Calculated properties

Pt2CuAl4 (space group C2/m, #12) by r²SCAN -> mean bond length between the Pt site and its 11 nearest neighbours 2.708 Å
PtAuIn3 (space group P2/m) by r²SCAN -> mean bond length between the Pt site and its 11 nearest neighbours 2.977 Å